r2SCAN+rVV10 gives the reaction GeH4(g) + Cl* → GeH3* + HCl(g) (exchange with a surface group; the two bonds swap partners) at a surface Si atom that is rebonded to a step on Cl-covered Si(001)-2×1 with rebonded SB steps (4.73 nm² cell) (remark: not checked against measurements) an adsorption energy prior to reaction, negative for binding of -0.24 eV, a reaction energy with both reactants and products at infinite separation of 0.48 eV, an energy change from separated reactants to products still adsorbed on the surface of 0.43 eV and an energy of desorption of the gaseous product of 0.05 eV.

r2SCAN+rVV10 gives the etch step (*O)Si(CH3)3 + HCl(g) → (*O)SiCl(CH3)2 + CH4(g) (HCl replacing CH3) on TMS-capped α-cristobalite SiO2(101) (2.4 OTMS/nm², 2.4 OH/nm²) (1.63 nm² slab cell) (remark: not checked against measurements) a pre-reaction adsorption energy, negative for a bound state of -0.49 eV, an energy of the separated products relative to the separated reactants of -1.28 eV, a reaction energy with products still adsorbed, relative to the separated reactants of -1.44 eV and a ΔE_des of the gaseous product of 0.17 eV.